At the AM05 level, Mg5RhZn (P4/mmm) shows a mean atomic volume of 19.6 A^3/atom.
At the r2SCAN level, CuKRb2Cs2P2 (R-3m, No. 166) shows a mean atomic volume of 34.0 A^3/atom.